Computed values

Q: What does SevenNet-l3i5 (machine-learned potential) give for the yttrium manganese boride YMn2B6 [Immm]?
A: The lowest optical phonon at the zone centre (negative if imaginary) is 141.0 cm⁻¹.

Task: estimate the GGA-PBEsol result for Nb$_{3}$MoC$_{4}$ [I4/mmm].
Answer: lowest optical phonon at the zone centre (negative if imaginary) 166.6 cm⁻¹

Q: What does MACE-MPA-0+D3(BJ) (machine-learned potential) give for Sr$_{3}$TiGeO$_{7}$ [I4mm]?
A: The lowest optical phonon at the zone centre (negative if imaginary) is 91.45 cm⁻¹.

Task: estimate the rev-vdW-DF2 result for AgCuBi$_{2}$O$_{2}$S$_{2}$ [P$\bar{4}$m2].
Answer: lowest optical phonon at the zone centre (negative if imaginary) -85.87 cm⁻¹, onset of strong absorption (10 per μm) 1.647 eV, reflectance at 589 nm 37.57 %, refractive index at 589 nm 3.794, extinction coefficient at 589 nm 1.151 and refractive index at 193 nm 1.904

Task: estimate the r²SCAN result for Heusler VFe$_{2}$Al.
Answer: lowest optical phonon at the zone centre (negative if imaginary) 256.6 cm⁻¹

Task: estimate the PET-OMat-S (machine-learned potential) result for Y$_{2}$Ag$_{2}$Al$_{3}$ [C2/m].
Answer: lowest optical phonon at the zone centre (negative if imaginary) 84.80 cm⁻¹

Q: What does MACE-MPA-0 (machine-learned potential) give for Ca2Ni6SiC [R-3m]?
A: The lowest optical phonon at the zone centre (negative if imaginary) is 93.07 cm⁻¹.

Task: estimate the PET-OMAD-S (machine-learned potential) result for LuIrAl [P$\bar{6}$2m] (-1.2% isotropic strain within the (0001) plane).
Answer: lowest optical phonon at the zone centre (negative if imaginary) 77.79 cm⁻¹

Q: What does PET-OMat-S (machine-learned potential) give for VMoSiC$_{3}$ [P3m1]?
A: The lowest optical phonon at the zone centre (negative if imaginary) is 51.10 cm⁻¹.

Q: What does DFT-LDA give for MoCu$_{3}$Te$_{4}$ [P$\bar{4}$3m]?
A: The lowest optical phonon at the zone centre (negative if imaginary) is 55.99 cm⁻¹.

Q: What does PET-MAD-S 1.6 (machine-learned potential) give for TiTaRu$_{3}$Al$_{3}$ [Pmm2]?
A: The lowest optical phonon at the zone centre (negative if imaginary) is -36.44 cm⁻¹.

Q: What does GGA-PBEsol give for AuAlTe2 [I-42d]?
A: The lowest optical phonon at the zone centre (negative if imaginary) is 23.49 cm⁻¹.

Task: estimate the SevenNet-l3i5 (machine-learned potential) result for thallium(I) hexafluoroantimonate [R$\bar{3}$].
Answer: lowest optical phonon at the zone centre (negative if imaginary) 29.62 cm⁻¹

Task: estimate the GGA-PBEsol result for rock-salt LuBi [Fm-3m] (-0.5% uniaxial strain along [001]).
Answer: lowest optical phonon at the zone centre (negative if imaginary) 119.9 cm⁻¹

Q: What does GGA-PBEsol give for InSbS2 [P4/mmm]?
A: The lowest optical phonon at the zone centre (negative if imaginary) is 49.51 cm⁻¹.

Task: estimate the GGA-PBEsol result for SrIrNi [Imma].
Answer: lowest optical phonon at the zone centre (negative if imaginary) 76.90 cm⁻¹

Q: What does MACE-MPA-0 (machine-learned potential) give for Nb$_{3}$WMo$_{3}$ [Fmm2]?
A: The lowest optical phonon at the zone centre (negative if imaginary) is 44.28 cm⁻¹.

Q: What does r²SCAN give for Ba$_{7}$Y$_{3}$O$_{2}$ [Cmmm] (remark: doubtful: it relaxed to a cell whose proportions differ from the given one's by over 8%)?
A: The lowest optical phonon at the zone centre (negative if imaginary) is -40.74 cm⁻¹.

Task: estimate the CHGNet 0.3.0 (machine-learned potential) result for Al$_{2}$Ti$_{2}$O$_{7}$ [Fd$\bar{3}$m].
Answer: lowest optical phonon at the zone centre (negative if imaginary) -366.3 cm⁻¹

Task: estimate the PET-OMat-S (machine-learned potential) result for ordered Al$_{0.5}$Ga$_{0.5}$SbN$_{2}$ [I$\bar{4}$].
Answer: lowest optical phonon at the zone centre (negative if imaginary) -273.4 cm⁻¹

Q: What does GGA-PBEsol give for In$_{6}$AsSb$_{5}$ [Pmm2]?
A: The lowest optical phonon at the zone centre (negative if imaginary) is 34.30 cm⁻¹.

Q: What does GGA-PBEsol give for NiW$_{3}$ [Fm$\bar{3}$m]?
A: The lowest optical phonon at the zone centre (negative if imaginary) is 114.0 cm⁻¹.

Task: estimate the MACE-MPA-0 (machine-learned potential) result for MoMnFeGa [P-43m].
Answer: lowest optical phonon at the zone centre (negative if imaginary) 110.3 cm⁻¹

Q: What does SevenNet-l3i5 (machine-learned potential) give for RbKNaSb [P-6m2]?
A: The lowest optical phonon at the zone centre (negative if imaginary) is 34.91 cm⁻¹.